{"compound": "O-deficient site (V_O) with 2 F added, close to the a-Al2O3/a-InGaZnO4 interface", "system": "6.4 Å into the a-InGaZnO4 from interface 1", "method": "HSE", "remark": "one site in one model; the defect moves or rebonds away from this site; a lower structure may be missing; not checked against measurements", "Eb (positive = bound) vs. 2 isolated interstitial F atoms 6.3 Å into a-InGaZnO4, EF at the VBM of a-InGaZnO4 [eV]": -4.60, "binding energy of 2 F atoms relative to separate interstitials 6.3 Å into amorphous InGaZnO4 (positive if bound), Fermi level in the middle of the amorphous InGaZnO4 band gap [eV]": 0.64}